crystal; space group; case; method; remark; result
non-crystalline Ga2O3; -; "O atom (bonded to 3 Ga; 3.39 Å from the defect) at interstitial H (charge -1; as a hydroxyl; nearest metals Ga at 2.4 Å, Ga at 2.5 Å, Ga at 2.5 Å, Ga at 2.6 Å and Ga at 2.7 Å)"; LAK on r2SCAN geometries; "such values missed their lab check; a learned potential made the glass; metals trap two of the electrons, and in HSE06 such forms are almost never as stable as charge +1; includes a lasting rearrangement of the glass"; ¹⁷O NMR quadrupolar coupling parameter C_Q 4.44 MHz
3C-SiC; F-43m; Cr on Si's site, neutral, 2 unpaired electrons, 1e20 defects/cm³, 300 K, relaxation-time approximation; r2SCAN + T-matrix and Boltzmann transport; "this method missed its lab check; leaves out scattering by the defect's spin or reorientation; may not be converged in the phonon mesh"; "phonon frequency f_50 at 50% of the accumulated κph 3.1 THz; phonon mean free path ℓ at which the normalised accumulated κ is 50% 1100 nm"
amorphous In-Ga oxide (In:Ga = 1:1); -; nearest metal to an H on metal at an O vacancy holding two H (charge +2); HSE06 ΔSCF on r2SCAN geometries; "not checked against measurements; a learned potential made the glass; some sites aren't minima in HSE06"; 1σ of the Ga 2p CLS (N = 4 sites with Ga as that atom) 0.33 eV
amorphous Ta2O5 with 4.7 OH per nm²; -; "tricarbonyl(trimethylenemethane)ruthenium adsorbed on a full inhibitor layer of trimethoxy(propyl)silane (bound by Si(nPr)(OMe)3 + H* → SiC5H13O2* + CH4O; 1.6 per nm²), 1.27 nm² cell"; transition-state theory on HSE06-D3(BJ)//r2SCAN+rVV10; "not checked against measurements; one patch of a glass that a learned potential made; the slab has a lower form; with estimated vibrations"; "Arrhenius parameter Ea of molecular desorption at 250 °C 0.63 eV; log10 of the molecular desorption rate constant in s⁻¹ at 150 °C 10.0; log10 of the molecular desorption rate constant in s⁻¹ at 250 °C 11.5; log10 of the molecular desorption rate constant in s⁻¹ at 350 °C 12.4"